First-principles data

When the (110) surface of TiPdCuIn (F-43m) (6.7 Å film) is calculated with DFT (LDA), the workfunction is 4.5 eV.
We ran DFT-r2SCAN on a neutral vacant cadmium site (site 2 of 3) in As4 Cd5 Rb2 (Cmcm, No. 63) (44-atom cell, chemical potentials of the pure elements) and found that its ΔEf is 1.5 eV.
When a neutral vacant niobium site (site 2 of 2) in ordered Ta0.5Nb0.5P (C2, No. 5) (36-atom cell, chemical potentials of the pure elements) is calculated with PET-OMat-S (machine-learned potential), the ΔEf is 3.7 eV.
We ran DFT-r2SCAN on a neutral hydrogen interstitial defect in C3 Nb1 Ti2 (P-3m1, No. 164) (periodic cell with 24 atoms) and found that its largest displacement of a host atom is 0.101 Å.
When a neutral Cl vacancy in MgInVCl6 (P312) (27-atom cell) is calculated with DFT-PBEsol, the mean density of states in a window of roughly ±0.4 eV centred on EF is 0.435 states/eV per atom, the DOS spin polarization near EF is 100 %, the total magnetization of the cell is 7 μB and the maximum local spin moment is 2.013 μB.
When a gold-on-thallium substitution (site 1 of 2) in K1 Tl1 (P6_3/mmc, No. 194) (1 of 16 replaced) is calculated with r2SCAN+rVV10, the maximum local spin moment is 0.126 μB.
When the (100) surface of Cl1 I1 Pb1 (P4/nmm, No. 129) (slab thickness = 9.5 Å) is calculated with r2SCAN+rVV10, the electron affinity (EA) is 3.7 eV.
We ran PET-OMat-S (machine-learned potential) on Cr5 Nb1 Pd1 Ru1 (Pmm2, No. 25) and found that its mean atomic volume is 13 Å³ per atom.
We ran PET-MAD-S 1.6 (machine-learned potential) on Ge1 Si2 Ti3 Zr3 (P-62m, No. 189) and found that its elastic stiffness c44 is 84.17 GPa, its ν (Hill average) is 0.257, its speed of sound (longitudinal, polycrystalline) is 6.046 km/s, its speed of sound (shear waves, polycrystal) is 3.459 km/s and its θD from elastic constants is 436.9 K.
When a neutral Al vacancy in Mn2Au3Al (P4mm) (24-atom cell) is calculated with WC, the mean density of states in a window of roughly ±0.4 eV centred on EF is 0.373 states/eV per atom, the DOS spin polarization near EF is -17.43 %, the total magnetization of the cell is 33.68 μB and the maximum local spin moment is 4.234 μB.
When a neutral vacant selenium site (site 3 of 3) in S5 Se3 V1 W3 (P3m1, No. 156) (periodic cell with 36 atoms) is calculated with HSE06+D3(BJ), the total magnetization of the cell is 3.001 μB and the maximum local spin moment is 1.121 μB.
When a gallium-on-gold substitution (4-fold site) in Au3 Ni3 Te8 (R-3m, No. 166) (1 of 6 replaced) is calculated with DFT-r2SCAN, the substitution energy is -0.2 eV.
We ran DFT-PBEsol on the (100) surface of Cu2 Hf1 Pd5 (I4/mmm, No. 139) (slab thickness = 10.0 Å) and found that its workfunction is 4.7 eV.
When iridium disulphide (Pa-3, No. 205) is calculated with optB88-vdW (remark: doubtful: it includes the strain energy of another functional's geometry), the E_f is -0.5 eV per atom. Experiment gives IrS2 (Pnma) a formation enthalpy of -138 kJ/mol.
When strontium titanium trioxide (R-3c, No. 167) is calculated with DFT-HSE06, the calculated max. energy gap near EF is 3.385 eV and the calculated occupied-unoccupied gap is 3.385 eV. Experimentally, SrTiO3 (perovskite) has a band gap of 3.2 eV (n-type anode, band-gap light photon energy).
When a zinc-on-gallium substitution in Ga3 Mg2 Ru1 (R-3m, No. 166) (1 of 12 replaced) is calculated with DFT-PBEsol, the mean density of states in a window of roughly ±0.4 eV centred on EF is 0.392 states/eV per atom.